Calculated properties

tetragonal Ge1 Si1 (P4122)
functional: LDA
calculated largest gap near EF: 0.337 eV
calculated energy separation between the highest filled and lowest empty states: 0.337 eV
expt.: Si0.5Ge0.5 (alloy, amorphous): optical gap 1.45 eV (film, hydrogenated a-Si,Ge:H, about 50 at.% Ge, glow discharge, Tauc plot)

ThAsS (P4/nmm)
functional: r2SCAN
cell volume per atom: 22.6 Å^3/atom

AgBSe2 (I-42d), (110) surface, 4.0 Å film
functional: r2SCAN
valence band maximum below the vacuum level: 6.17 eV

monoclinic Rh1 Y6 Zn1 (C2/m), neutral Zn vacancy defect, 32 atoms per supercell, pure elements as reference
functional: HSE06
remark: doubtful: it includes the strain energy of another functional's geometry
defect formation enthalpy ΔHf: 0.77 eV